Simulation summary

Calculations on cyclo[CCCHCHCH] adsorbed on Al/Cu-terminated η2-CuAl(001) (axes b < c < a) with rev-vdW-DF2 yield a shortest adsorbate-to-substrate C–Al bond distance of 1.98 Å, a shortest adsorbate-to-substrate C–Cu bond distance of 2.28 Å, a longest C–C bond in the adsorbed species of 1.47 Å and a length of the C–H bond in the adsorbed state of 1.09 Å.